Rh3Ti (Pm-3m) by BEEF-vdW => mean density of states in a window of roughly ±0.2 eV centred on E_F 0.966 states/eV per atom, avg. Fermi velocity v_F 3.927 10⁵ m/s
Se3TaTeW (P3m1), +3% shear, axes [0001] and [1-100] by rMS-RPBEl => mean density of states in a window of roughly ±0.2 eV centred on E_F 0.548 states/eV per atom
Ti4Ru3Cu (Pmmm), on the lattice of Ti4Co3Cu by optB88-vdW => mean density of states in a window of roughly ±0.2 eV centred on E_F 0.601 states/eV per atom
Sc3SrZn2 (P4/mmm) by HSE => mean density of states in a window of roughly ±0.2 eV centred on E_F 0.916 states/eV per atom
Mo2NiRu (Pmm2) by optB86b-vdW => mean density of states in a window of roughly ±0.2 eV centred on E_F 1.019 states/eV per atom, avg. Fermi velocity v_F 3.467 10⁵ m/s
MoWAl4 (Cmmm) by GGA-PBEsol => mean density of states in a window of roughly ±0.2 eV centred on E_F 0.857 states/eV per atom
Ru3Zn (P-6m2), +2% biaxial strain parallel to (10-10) by SCAN+rVV10 => mean density of states in a window of roughly ±0.2 eV centred on E_F 0.527 states/eV per atom, avg. Fermi velocity v_F 5.282 10⁵ m/s
Ag3Au2 (R-3m), using the Ni2Ag3 cell parameters by LDA => mean density of states in a window of roughly ±0.2 eV centred on E_F 0.243 states/eV per atom
C2CdSSc4 (P-6m2) by vdW-DF-cx => mean density of states in a window of roughly ±0.2 eV centred on E_F 0.615 states/eV per atom
NiAs-type AuSn by HSE => mean density of states in a window of roughly ±0.2 eV centred on E_F 0.304 states/eV per atom, avg. Fermi velocity v_F 12.62 10⁵ m/s
CHf3Zr (Pm-3m) by r²SCAN => mean density of states in a window of roughly ±0.2 eV centred on E_F 1.359 states/eV per atom, Drude plasma energy ħω_p averaged over directions 3.894 eV, direction-averaged resistivity scaling figure of merit (ρ_0λ) 10.38 10⁻¹⁶ Ω m²
F6FeTa (Fm-3m), +2% axial strain in the [001] direction by r²SCAN => mean density of states in a window of roughly ±0.2 eV centred on E_F 0.639 states/eV per atom, near-E_F spin polarization -100 %, max. atomic spin moment m_s 3.411 μB, E_strained − E_unstrained -2.796 meV per atom, uniaxial stress (tension positive) 1.731 GPa
AgBaSn3 (I4mm), using the BaCuSn3 cell parameters by r2SCAN+rVV10 => mean density of states in a window of roughly ±0.2 eV centred on E_F 0.211 states/eV per atom
NbCrCo (Imma) by r²SCAN => mean density of states in a window of roughly ±0.2 eV centred on E_F 1.254 states/eV per atom
SrAl (Cmcm) by OFR2 => mean density of states in a window of roughly ±0.2 eV centred on E_F 0.880 states/eV per atom, avg. Fermi velocity v_F 3.198 10⁵ m/s
LaNi2TiZn (I-4m2) by GGA-PBEsol => mean density of states in a window of roughly ±0.2 eV centred on E_F 1.172 states/eV per atom, Hill shear modulus 15.49 GPa, Hill-averaged Young's modulus 44.34 GPa, C11 124.9 GPa, C12 104.5 GPa, C13 90.68 GPa
Ru3W5 (Pm), using the W5Mo3 cell parameters by r²SCAN => mean density of states in a window of roughly ±0.2 eV centred on E_F 0.853 states/eV per atom
Ba2In3Mg (Cm), +1.5% biaxial (001) strain at constant perpendicular cell length by HSE => mean density of states in a window of roughly ±0.2 eV centred on E_F 0.426 states/eV per atom, E_strained − E_unstrained 3.633 meV per atom, average in-plane stress (tensile positive) 1.105 GPa
L12 Ir3V, at 9 GPa by LDA => mean density of states in a window of roughly ±0.2 eV centred on E_F 0.554 states/eV per atom, avg. Fermi velocity v_F 4.784 10⁵ m/s
Ta3S2 (I4/mmm) by HSE => mean density of states in a window of roughly ±0.2 eV centred on E_F 0.377 states/eV per atom
ordered Si2.5Ge1.5C (R3m), at 6 GPa by HSE12s => mean density of states in a window of roughly ±0.2 eV centred on E_F 0.102 states/eV per atom
CuGeSr (P6_3/mmc) by r2SCAN+D3(BJ)-ATM => mean density of states in a window of roughly ±0.2 eV centred on E_F 0.741 states/eV per atom
La2PtPdP2 (P-6m2), +2% biaxial strain in the (0001) plane by HSE => mean density of states in a window of roughly ±0.2 eV centred on E_F 0.160 states/eV per atom, E_strained − E_unstrained 11.07 meV per atom, average in-plane stress (tensile positive) 4.606 GPa
ordered PbSi0.5Ge1.5 (Imm2) by r²SCAN => mean density of states in a window of roughly ±0.2 eV centred on E_F 0.199 states/eV per atom
HfMo (Fd-3m) by r²SCAN => mean density of states in a window of roughly ±0.2 eV centred on E_F 1.135 states/eV per atom, avg. Fermi velocity v_F 5.273 10⁵ m/s
In6Ir (P4/mmm), +1.5% biaxial strain parallel to (110) by r2SCAN+SOC (remark: doubtful) => mean density of states in a window of roughly ±0.2 eV centred on E_F 0.461 states/eV per atom
beta-MoB2 (R-3m), at 5 GPa by r²SCAN => mean density of states in a window of roughly ±0.2 eV centred on E_F 0.293 states/eV per atom
Co2AgAl (P3m1), +2% uniaxial strain along [1-100] by r²SCAN => mean density of states in a window of roughly ±0.2 eV centred on E_F 0.448 states/eV per atom, avg. Fermi velocity v_F 4.171 10⁵ m/s, near-E_F spin polarization -38.04 %, max. atomic spin moment m_s 2.089 μB, E_strained − E_unstrained 2.389 meV per atom, uniaxial stress (tension positive) 3.079 GPa
Ca2Rh3As (R-3m) by BLYP => mean density of states in a window of roughly ±0.2 eV centred on E_F 0.561 states/eV per atom
AlHfNb2 (P4/mmm) by r2SCAN+SOC => mean density of states in a window of roughly ±0.2 eV centred on E_F 0.916 states/eV per atom, avg. Fermi velocity v_F 3.115 10⁵ m/s
TaW (Pmm2) by GGA-PBEsol (remark: doubtful: the average over energy may be far from the value at the Fermi level itself, and can even change the other way) => mean density of states in a window of roughly ±0.2 eV centred on E_F 0.899 states/eV per atom
BiFeO6PbSr (F-43m) by r²SCAN (remark: not the ground state; doubtful: the run may have ended in a false, metastable or unconverged electronic or spin state) => mean density of states in a window of roughly ±0.2 eV centred on E_F 0.113 states/eV per atom, near-E_F spin polarization 44.04 %, max. atomic spin moment m_s 2.830 μB